First-principles data

At the PBEsol level, CeBa2GeO6 [Fm-3m] shows a shear elastic modulus of 74 GPa and a Young's modulus of 191 GPa. At the r²SCAN level, Ga4In6Sc2Bi4O21 [Cm] shows a shear elastic modulus of 45 GPa and a Young's modulus of 122 GPa. According to r²SCAN, CaPr2Ni2 [P-6m2] has an E_form of -0.2 eV/atom. At the HSE06 level, Mo2V2O11 [R-3m] shows a computed electronic band gap of 1.8 eV. At the r²SCAN level, Mg7BeSi16O40 [P2] shows a volumetric mass density of 2.31 g cm⁻³, a signed distance to the hull of all other phases (positive above) of 42 meV atom⁻¹ and a cohesive energy of 6.19 eV/atom. At the HSE06 level, WZnN2 [R3m] shows a minimum vertical separation between the two lowest conduction bands near the CBM (HSE06, up to 5 eV) of 2.27 eV. According to HSE06, ordered KNa4.5Li0.5AlAs3 [P1] has a computed electronic band gap of 1.4 eV. According to r²SCAN+rVV10, Cd8SbAsP2I4 [P-4] has a bulk modulus B of 35 GPa. At the r²SCAN level, AuLaO2 [P2/c] shows a magnetic moment per atom of 0.0 μB per atom. According to r²SCAN, AlAgMg [Cmcm] has an E_form of -0.2 eV/atom. At the r²SCAN+U level, Cr2Ni2Ge2O9 [P-3c1] shows a maximum local magnetic moment of 2.42 μB, a volume magnetization μ0M of 0.16 T and an E(lowest non-FM order) − E(FM) of -49 meV per magnetic atom. According to r²SCAN+rVV10, In2AgSbTe2 [I-4m2] has a lattice thermal conductivity along the most conductive direction at 300 K (BTE, r2SCAN) of 2.50 W/m·K. According to PBEsol, Hf4CN3 [R-3m] has a shear elastic modulus of 179 GPa and a Young's modulus of 441 GPa. At the r²SCAN level, Tl2Te2O7 [P1] shows a cell volume per atom of 15 Å^3/atom. According to PBEsol, for the best-conducting or the mean polarisation, CaLaY2Te4 [P4/mmm] (wavelength: 555, thickness: 200) (remark: above a zero of ε1 at 1.67 eV that is too damped to count) has a lowest plasmon excitation energy (polarization-averaged or polarized along the best-conducting direction) of 14.88 eV. According to HSE06 without dispersion (on r²SCAN's structures), ReWNbS6 [P2_1/m] (scheme: MBD-FI, parts: layers) has a HSE06 exfoliation energy without dispersion correction of -0.4 meV Å⁻².